Computed values

Crystal	Case	Functional	Length of the breaking C-H bond in the transition state [Å]	Magnitude of the imaginary frequency at the transition state in the rigid-slab approximation [cm⁻¹]	q_Bader(ads) at the TS [e]	ΔZPE‡ (forward) [eV]
reaction Rh(EtCp)(chd)* → Rh(cyclo[C(CHCH3)CHCHCHCH])(chd)* + H* on Rh(211) precovered with 11.2 H per nm²	1.78 nm² cell, chd: 1,3-cyclohexadiene	rev-vdW-DF2	1.47	568	0.01	-0.16